We ran r2SCAN on HSE06 geometries on the aluminum-tungsten pair (Al_Hf–W_Hf) in monoclinic hafnium dioxide in #14 (charge -2, spin 3/2, about C1 symmetry, nucleus: Hf with 7 O at 2.02 to 2.27 Å, 3.36 Å from the atom with the most spin) and found that its net spin on the atom (in its Voronoi cell) is 0.014 electrons.